Within r2SCAN meta-GGA, the (001) surface of Sr (Im-3m) (7.0 Å film) is found to have a surface energy of 0.38 J/m².
The (10-10) surface of wurtzite MgTe (P63mc) (7.9 Å film) was studied in r2SCAN+D4, where its surface energy equals 0.40 J/m².
Within DFT-LDA, the (010) surface of beta-tungsten diphosphide (16.7 Å film) (remark: doubtful: it includes the strain energy of another functional's geometry) is found to have a surface energy of 1.84 J/m².
The (111) surface of Cu3Au-type CdPt$_3$ (6.9 Å film) was studied in GGA-PBEsol, where its surface energy equals 1.51 J/m².
The (001) surface of rutile-type osmium dioxide (9.6 Å film) was studied in PW91, where its surface energy equals 2.05 J/m².
Within SevenNet-0 (machine-learned potential), the (10-10) surface of K2TiF6 (P-3m1) (9.9 Å film) is found to have a surface energy of 0.20 J/m².
Within WC, the (100) surface of BiPO$_4$ (bismuth phosphate) (Cmcm, #63) (10.5 Å film) (remark: doubtful: it includes the strain energy of another functional's geometry) is found to have a surface energy of 0.43 J/m².
The (10$\bar{1}$0) surface of ZrN (zirconium nitride) (P6$_3$/mmc, #194) (11.0 Å film) was studied in GGA-PBE (remark: doubtful: it includes the strain energy of another functional's geometry), where its surface energy equals 1.52 J/m².